DFT results

Co-doped Σ5 (001) twist grain boundary in fcc Ir, one solute atom per 0.74 nm² by r²SCAN (remark: this method missed its lab check) → segregation energy from a substitutional site in bulk Ir (negative if bound) (most stable site) -0.15 eV